First-principles data

* RhO2 (Pa-3), (001) surface, 14.4 Å film: r2SCAN+D3(BJ)-ATM surface energy σ 2.06 J m⁻²